According to hybrid DFT (HSE06), an indium–oxygen divacancy (VIn–VO) in InGaZnO4 (IGZO) (P2/m, monoclinic) (Ga and Zn ordered in rows, charge 0, spin 1/2, on the In site with 6 O at a mean 2.19 Å and the O site with 3 In and 1 Zn at a mean 2.12 Å, about Cs symmetry, nucleus: O with 1 Zn at 2.02 Å and 2 In at 2.22 Å, with the most spin) has an isotropic hyperfine interaction with the oxygen-17 nucleus of -50.6 MHz, an anisotropic ¹⁷O hyperfine coupling constant b (A∥ = a + 2b) of -133 MHz, a ¹⁷O CQ of -14.6 MHz, an asymmetry parameter η of 0.02, a site spin magnetisation (Voronoi-cell integration) of 0.926 electrons and a Ns↑ − Ns↓ in the atom's PAW sphere of 0.013 electrons. At the r2SCAN+rVV10 level, one Kr atom in a-SiO2 (normal density, bond-switching model) (at one cell's lowest site, centred 3.25 Å from the nearest atom of the undisturbed glass, closest contact Kr to O 3.27 Å, at rest) (remark: the glass is a bond-switching model) shows a highest harmonic frequency of the guest (host atoms fixed) of 60 cm-1, a guest harm. vib. freq. (2nd highest, glass fixed) of 30 cm-1 and a rigid-host harmonic frequency ω of guest mode 3 (in descending order of frequency) of 20 cm-1.